{"compound": "C", "space_group": "Fd-3m", "system": "Pd on C's site, charge 0, spin 1, about C3v symmetry, nucleus: C with 3 C at 1.48 to 1.51 Å and 1 Pd at 1.86 Å, 1.86 Å from the atom with the most spin, mean of 3 alike", "method": "DD-PBE0 on HSE06 geometries", "isotropic ¹³C hyperfine coupling constant [MHz]": 19.1, "b(¹³C) (where A∥ = a + 2b) [MHz]": 19.6, "Voronoi atomic spin population ρ [electrons]": 0.319}
{"compound": "beta-SiC", "system": "Al-on-Si substitution adjacent to an Al-on-Si substitution, 3C polytype, charge -1, spin 1/2, about C2v symmetry, nucleus: C with 4 Si at 1.87 to 1.89 Å, 3.0 Å from the atom with the most spin, mean of 4 alike", "method": "DD-PBE0 on HSE06 geometries", "isotropic ¹³C hyperfine coupling constant [MHz]": 2.29, "b(¹³C) (where A∥ = a + 2b) [MHz]": 2.78, "Voronoi atomic spin population ρ [electrons]": 0.023}